{"formula": "[Ru(CH3N5)(OH)(H2O)4]2+ (solvent: water)", "case": "octahedral, doublet, ligand bound by 1 ring N, protonated at ring N; ligand, in any protonation state: 5-aminotetrazolate", "xc": "B3LYP-D4/C-PCM with no outer waters", "distance from the Ru center to the ligand's coordinated ring nitrogen [angstrom]": 2.026, "Ru–O_OH distance [angstrom]": 1.914, "shortest Ru–O(water) distance [angstrom]": 2.095, "maximum Ru–O(water) bond length [angstrom]": 2.129}
{"formula": "pristine copper (111) substrate", "case": "F atom (bonded to 3 Cu of the surface; one of 3 alike) of reacted BrF3 (split into Br (on Cu) and 3 × F (on Cu)), surface coverage 1.14 nm⁻²", "xc": "r2SCAN ΔSCF on r2SCAN+rVV10 geometries", "remark": "its lab check passed, but had no case like this; other products may be lower", "F 1s core-level binding energy (CLBE, Fermi-level reference, aligned to one measured peak) [eV]": 683.04}
{"formula": "amorphous In-Ga-Zn oxide (In:Ga:Zn = 2:1:1)", "case": "In atom (neighbours O at 2.09, 2.13, 2.15, 2.60 and 2.61 Å; nearest metal Zn at 3.04 Å; 2.01 Å from the defect) with the most spin in its sphere at an O vacancy (charge +1; the missing O was bonded to 2 In and 2 Zn; nearest metals Zn at 1.8 Å, Zn at 1.9 Å, In at 2.0 Å, In at 2.4 Å and Ga at 3.7 Å)", "xc": "DFT-r2SCAN", "remark": "not checked against measurements; a learned potential made the glass; it may ionize in a larger cell; this method's Ga and In couplings were 30 to 70% too small in two measured radicals; the isotropic part lacks core polarization; this form is never the stable one in HSE06", "isotropic part of the ¹¹⁵In hyperfine tensor [MHz]": 1909, "principal value of A(¹¹⁵In) with the smallest magnitude [MHz]": 1871, "¹¹⁵In hyperfine coupling tensor principal component (intermediate in magnitude) [MHz]": 1874, "¹¹⁵In hyperfine coupling tensor principal component (largest in magnitude) [MHz]": 1983}
{"formula": "subsurface interstitial H under the Ni/Si-terminated NiSi(111) surface", "case": "axes b < a < c, the most weakly bound atom of an adsorbed layer of 10.4 H atoms/nm² (8 per cell), with the others left on the surface, most stable site 2.15 to 4.3 Å deep", "xc": "r2SCAN+rVV10 on rescaled rev-vdW-DF2 geometries", "remark": "the same calculation in rev-vdW-DF2 missed its lab check on pure metals; reference state: metastable, as a structure with two adatoms bonded lies lower", "energy relative to the adsorbed state H* [eV]": 0.99}
{"formula": "Ge", "case": "Mn_Ge, total magnetization (μB): 3 for q = 0, 4 for q = -1", "xc": "DD-r2SCAN", "remark": "may be a broken-symmetry spin state; depends on the cell's size; from an extrapolated curve; such barriers missed their lab check, and real ones can be far lower", "classical activation energy for electron capture at charge 0, from the CC diagram [eV]": 0.92, "classical barrier for hole capture at charge state -1 (configuration-coordinate diagram) [eV]": 0.36}
{"formula": "macedonite (PbTiO3)", "case": "Co_i", "xc": "DFT-HSE06", "remark": "a lower state may be missing; this method missed its lab check on levels", "ZPL position for hole capture by a center of charge +1 [eV]": 2.07, "relaxation energy for hole capture in charge state +1 [eV]": 0.71, "mean energy of the phonons coupled to hole capture by a centre of charge +1 [meV]": 43, "Huang–Rhys factor S (lower bound, hole capture, q = +1)": 16.7, "crossing-point barrier for nonradiative multiphonon hole capture by the center in charge state +1 [eV]": 0.65, "luminescence peak if a centre of charge +1 captures a hole radiatively [eV]": 1.36}
{"formula": "RuAl2", "sg": "I4/mmm", "case": "r2SCAN structure", "xc": "r2SCAN + SOC", "remark": "its Fermi surface is small, so slight doping could change this greatly; it has a gap, or nearly one, in some functional, so may be no metal", "Sharvin conductance per unit area through the (001) plane [×10¹⁵ S/m²]": 0.0202, "Sharvin conductance per unit area through the (100) plane [×10¹⁵ S/m²]": 0.0165, "Sharvin conductance per unit area through the (110) plane [×10¹⁵ S/m²]": 0.0163, "Sharvin conductance per unit area through the (101) plane [×10¹⁵ S/m²]": 0.0170, "Sharvin conductance per unit area through the (111) plane [×10¹⁵ S/m²]": 0.0166}
{"formula": "amorphous indium gallium zinc oxide with an atomic ratio of In:Ga:Zn = 1:3:6", "case": "O atom (bonded to 1 In, 1 Ga and 1 Zn; 2.90 Å from the defect) at an O vacancy (charge 0; the missing O was bonded to 1 Ga and 3 Zn; nearest metals Zn at 1.5 Å, Ga at 1.5 Å, Zn at 2.0 Å, Zn at 2.3 Å and Zn at 3.4 Å)", "xc": "DFT-r2SCAN", "remark": "not checked against measurements; a learned potential made the glass; with the core hole its sign may differ", "O 1s BE shift (initial state only) vs. mean O BE of the defect-free film [eV]": 0.12, "defect-induced initial-state shift in the O 1s binding energy of the same atom [eV]": -0.10}
{"formula": "gaseous TaCl4(dmae)", "case": "dmae: 2-dimethylaminoethoxo", "xc": "PBE0-D3(BJ)", "permanent dipole moment [D]": 6.67, "HOMO energy level [eV]": -8.17, "calculated E_LUMO − E_HOMO [eV]": 5.34, "ZPE correction to the electronic energy [kJ mol⁻¹]": 400.2, "S⦵(298 K) [J/(mol K)]": 509, "harmonic frequency of the mode with the highest IR intensity [1/cm]": 1150}
{"formula": "aqueous conversion of [Cu(C2H3N3)(H2O)5]²⁺ (octahedral, doublet, ligand bound by 1 ring N, protonated at ring N) to [Cu(C2H3N3)(H2O)3]²⁺ (square planar, doublet, ligand bound by 1 ring N, protonated at ring N)", "case": "balanced by liquid water; ligand, in any protonation state: 1,2,4-triazole", "xc": "ωB97M-V/SMD//B3LYP-D4 with no outer waters", "remark": "not checked against measurements", "ΔG°(25 °C) [kJ mol⁻¹]": 23.6}
{"formula": "gas-phase reaction WOF4 + NH3 → WOF3(NH2) + HF", "xc": "transition-state theory on CCSD(T)//PBE0-D3(BJ)", "remark": "not checked against measurements; the barrier from the reactants' complex may be much higher", "decadic logarithm of the rate per molecule (s⁻¹) at T = 200 °C with 100 Pa of the co-reactant": -5.4, "decadic logarithm of the rate per molecule (s⁻¹) at T = 300 °C with 100 Pa of the co-reactant": -4.0, "decadic logarithm of the rate per molecule (s⁻¹) at T = 400 °C with 100 Pa of the co-reactant": -2.9}
{"formula": "ZnO", "case": "Be_Zn, neutral defects at 1e20 cm⁻³", "xc": "HSE06 (partly with r2SCAN force constants) + T-matrix and Boltzmann transport", "remark": "the same calculation in r2SCAN missed its lab check", "κ_L (⊥ c, 300 K) [W/(m K)]": 43.7, "lattice thermal conductivity along the c axis at 300 K [W/(m K)]": 45.5}